Au at the Mo(110)/α-Al2O3(0001) coincidence interface with Al-terminated α-Al2O3, most stable site, one solute atom per 0.77 nm², matched at 11:4 surface cells, rotated by 7.1°, Al2O3 strained by 2.4% and -3.9% by DFT (r2SCAN) (remark: an idealized interface, with no sites tried inside the Al2O3) -> shortest Au-Al distance from the solute 2.72 Å, shortest Au-Mo distance from the solute 2.79 Å, shortest Au-O distance from the solute 3.24 Å, Bader charge of the Au solute -1.40 e, Voronoi volume of the Au solute 18.4 Å³